First-principles data

With r²SCAN, we obtain for monoclinic SrErF5 (space group C2/c, No. 15) a distance between the nearest erbium and fluorine atoms of 2.21 angstrom and a distance between the nearest strontium and fluorine atoms of 2.53 angstrom.

Calculations on tetragonal La2Ni3RuSi4 (space group P-4m2, No. 115) with r²SCAN yield an Im ε_inter at ħω = 0.5 eV of 59, an Im ε_inter at ħω = 0.75 eV of 46, an Im ε_inter at ħω = 1 eV of 34, an Im ε_inter at ħω = 1.25 eV of 26, an Im ε_inter at ħω = 1.5 eV of 19 and an Im ε_inter at ħω = 2 eV of 17.

With r²SCAN, we obtain for hexagonal Cu2U3Se7 (space group P6_3, No. 173) a per-atom electron population of the occupied Cu(3d) states of 9.7, a centre of gravity of the occupied Cu 3d states with respect to the top of the valence band of -2.50 eV, a per-atom electron population of the occupied U(6d) states of 2.3, a per-atom electron population of the occupied U(5f) states of 2.9, a centre of gravity of the occupied U 5f states with respect to the top of the valence band of -0.85 eV and a per-atom electron population of the occupied Se(4p) states of 4.4.

Calculations on monoclinic Tl3TiBr6 (space group P2_1/c, No. 14) with r2SCAN+U+rVV10 yield an average spin moment per Ti atom including induced moments of 1 Bohr magnetons.

With r²SCAN, we obtain for monoclinic BaCaSiO4 (space group P2_1/m, No. 11) a mean atoms-in-molecules (AIM) charge on Ba of 1.63 e, a mean atoms-in-molecules (AIM) charge on Ca of 1.60 e, a mean atoms-in-molecules (AIM) charge on Si of 3.28 e and a mean atoms-in-molecules (AIM) charge on O of -1.63 e.

With r2SCAN shifted to the HSE06 gap, we obtain for BaGa4Sb2O12 (space group I4/m) an ordinary-ray index of refraction at a wavelength of 589 nm of 1.88 and a n (E ∥ c, λ = 589 nm) of 1.91.

With r2SCAN+rVV10, we obtain for triclinic CdSb2H4F16 (space group P-1, No. 2) a per-atom electron population of the occupied Cd(4d) states of 10, a centre of gravity of the occupied Cd 4d states with respect to the top of the valence band of -4.32 eV, a per-atom electron population of the occupied Sb(5s) states of 0.6, a centre of gravity of the occupied Sb 5s states with respect to the top of the valence band of -6.90 eV, a per-atom electron population of the occupied Sb(5p) states of 0.8 and a centre of gravity of the occupied Sb 5p states with respect to the top of the valence band of -3.49 eV.

Calculations on orthorhombic CoPt6Ge (space group Fmmm, No. 69) with r²SCAN yield a total magnetic moment per atom of 0.00 Bohr magnetons per atom.

Calculations on rhombohedral Li3BaCrN3 (space group R-3, No. 148) with HSE06 yield a theoretical bandgap of 1.56 eV.

Calculations on cubic CeTe (space group Pm-3m, No. 221) with r2SCAN+rVV10 yield a centre of gravity of the occupied Te 5p states with respect to the Fermi energy of -3.61 eV.

With r²SCAN, we obtain for monoclinic CeY2PuSe4 (space group P2/m, No. 10) a modulus of the Ce atomic spin moment with SO coupling of 1.13 Bohr magnetons, a modulus of the Pu atomic spin moment with SO coupling of 5.02 Bohr magnetons and a total spin moment M_spin with spin–orbit coupling (SOC) of 6.89 μB per formula unit.

Calculations on monoclinic CsCuPo (space group C2/m, No. 12) with r2SCAN+rVV10 yield an electron m* (∥ b) of 0.13 m₀, an effective electron mass at 23° to the [101] direction of 0.15 m₀ and an effective electron mass at 17° to the [10−1] direction of 0.31 m₀.

With r2SCAN+rVV10, we obtain for La4PtPSe2 (space group P2/m) a worst-axis resistivity scaling figure of merit ρ0 × λ of 42.5 ×10⁻¹⁶ Ω m².

Calculations on RbSrSbCl6 (space group P312) with r2SCAN shifted to the HSE06 gap with spin–orbit coupling yield a long-wavelength refractive index of 1.79, an electronic contribution to the dielectric constant of 3.20, an index of refraction at 589 nm of 1.85, a long-wavelength birefringence of 0.022, an optical birefringence at 589 nm of 0.026 and a νd of 18.

With r²SCAN, we obtain for monoclinic Pd5Si (space group Cm, No. 8) a ⟨ε2^inter⟩ (800–2500 nm) of 35.

Calculations on orthorhombic PtSbTe (space group Pmn2_1, No. 31) with r2SCAN+rVV10 yield a CIE L* of 75, an a* of 0.00, a CIE 1976 b* coordinate of -4 and a C*ab of 4.

With r²SCAN, we obtain for monoclinic MnNiP4 (space group P2/m, No. 10) a hyperbolic spectral bandwidth Δ(ħω) of 0.32 eV and a ⟨ε2^inter⟩ (800–2500 nm) of 11.

With r2SCAN+U, we obtain for LaNiF5 (space group C2/c) a hole effective mass mh* at 5° from [100] of 22 m₀ and an effective mass of holes in the b direction of 47 m₀.

Calculations on tetragonal Ra2NdCu2NbO8 (space group P4/mmm, No. 123) with r²SCAN yield a density-of-states mass of conduction electrons of 1.8 m₀, a CB effective density of states at 300 K of 6.1e+19 cm^-3, an energy of the next same-spin conduction band above the lowest conduction band of 0.00 eV, a mh of 0.62 m₀, a valence band DOS mass of 3.2 m₀ and a valence-band effective DOS at 300 K of 1.4e+20 cm^-3.

With r2SCAN+rVV10, we obtain for Sr3Ce2ThAs6 (space group C2/m) an EFG tensor eigenvalue Vzz for Th of 8.88 ×10²¹ V/m², a ηQ(Th) of 0.01, a Th NQCC (absolute value) of 668 MHz and a highest pure quadrupole resonance frequency of thorium of 200 MHz.

With r2SCAN+rVV10, we obtain for trigonal Nb3SI3Cl4 (space group P3m1, No. 156) a splitting of the top two valence bands of 0.00 eV.

With HSE06, we obtain for orthorhombic C2H7N7 (space group Pnma, No. 62) a theoretical minimum direct band gap of 6.34 eV and a theoretical SOC-corrected band gap of 6.34 eV.

Calculations on monoclinic Ca2SiSe4 (space group P2_1/m, No. 11) with r2SCAN+rVV10 yield a density-of-states mass of conduction electrons of 0.65 m₀, a CB effective density of states at 300 K of 1.3e+19 cm^-3, an energy separation to the next conduction band of 0.12 eV, a mh of 0.66 m₀, a valence band DOS mass of 0.85 m₀ and a valence-band effective DOS at 300 K of 1.9e+19 cm^-3.

With r²SCAN, we obtain for Li2TcF6 (space group P-31m) a ΔHf of -2.84 eV/atom.

Calculations on orthorhombic LaSc5Zn6 (space group Immm, No. 71) with r²SCAN yield a magnetisation μ0M of 0.043 T and a Fermi-level spin polarization of 13 %.

With r²SCAN, we obtain for monoclinic KLiV2O6 (space group C2/c, No. 15) an atomic volume of 15.3 Å^3/atom.

With r²SCAN, we obtain for monoclinic NaEuO2 (space group C2/c, No. 15) an atomic volume of 14.4 Å^3/atom.

Calculations on monoclinic Cu6Zn2Sn (space group C2/m, No. 12) with r²SCAN yield a ΔHf of 0.01 eV/atom.

With r²SCAN, we obtain for monoclinic RhV2Se4 (space group C2/m, No. 12) a rhodium 4d density of states at the Fermi energy per eV per rhodium atom of 0.61, a vanadium 3d density of states at the Fermi energy per eV per vanadium atom of 0.85 and a selenium 4p density of states at the Fermi energy per eV per selenium atom of 0.16.

Calculations on rhombohedral K2AuInI6 (space group R3, No. 146) with r2SCAN+rVV10 yield a theoretical bandgap of 1.28 eV.

Calculations on orthorhombic Sc2RhIrGa4 (space group Amm2, No. 38) with r²SCAN yield a shear elastic modulus of 36.0 GPa, an elastic modulus (E) of 98.7 GPa, a Poisson's ratio ν of 0.37, a theoretical density of 8.30 g/cm3, an inverse volume compressibility of 125 GPa and a universal anisotropy index A^U of 3.6.

Calculations on rhombohedral Ba7Ta2Nb4O21 (space group R-3m, No. 166) with r²SCAN yield a per-atom electron population of the occupied O(2p) states of 5.0 and a centre of gravity of the occupied O 2p states with respect to the Fermi energy of -5.10 eV.